| Formula | Space group | Theory | Remark | K0 [GPa] |
|---|---|---|---|---|
| Zn2GeSiAs4 | I-4 | DFT-PBEsol | - | 72 |
| Pd₃Ca₂Si | No. 166 | HISS | - | 97 |
| Al₄NbTi | No. 216 | rev-vdW-DF2 | - | 126 |
| ordered AlP₀.₂₅As₀.₅Sb₀.₂₅ | No. 115 | DFT-r2SCAN | - | 73 |
| Ir₃W | No. 221 | DFT-PBEsol | - | 385 |
| Ba2IrZnN | P4/mmm | DFT-PBEsol | - | 67 |
| MgScRhSn | F-43m | PET-OMAD-S (machine-learned potential) | - | 99 |
| Al₅InP₃Sb₃ | No. 156 | DFT-PBEsol | - | 61 |
| Cu₂ScLa | No. 225 | PET-OMAD-S (machine-learned potential) | - | 72 |
| LaY2HfO | P4/mmm | DFT-PBEsol | - | 80 |
| ordered PbS₀.₂Se₀.₄Te₀.₄ | No. 160 | PET-OMAD-S (machine-learned potential) | - | 46 |
| vacancy-ordered double perovskite ZrCs₂Br₆ | - | PET-OMat-S+D3(BJ) (machine-learned potential) | - | 14 |
| Cu3AlGa2O6 | C2/m | MACE-MPA-0 (machine-learned potential) | - | 142 |
| Zn₃Cd₃S₅Se | No. 156 | DFT-PBEsol | - | 66 |
| Rh₂RuTa | No. 123 | MACE-MPA-0 (machine-learned potential) | - | 284 |
| V₂ZrB₆ | No. 191 | DFT-PBEsol | - | 274 |
| SnY₂N | No. 166 | DFT-PBEsol | - | 100 |
| CrY₂N | No. 166 | SevenNet-l3i5 (machine-learned potential) | - | 55 |
| ordered CuAlSe₀.₅S₁.₅ | No. 5 | HISS | - | 80 |
| FrNiH | Cmcm | BEEF-vdW | - | 15 |
| CdScCsCl₆ | No. 149 | DFT-PBEsol | - | 16 |
| RhBa₃O₆ | No. 12 | MACE-MPA-0 (machine-learned potential) | not the ground state | 72 |
| Au₉PtNi₂ | No. 12 | PET-OMat-S (machine-learned potential) | - | 148 |
| Ag₂Au₂PtPdY₂ | No. 21 | DFT-PBEsol | - | 131 |